[r2SCAN with HSE06 band edges] Hf3N2O3 (space group Cmcm, orthorhombic), C at the N position, in the growth that favours it most: defect formation energy with E_F halfway between the VBM and CBM = 2.43 eV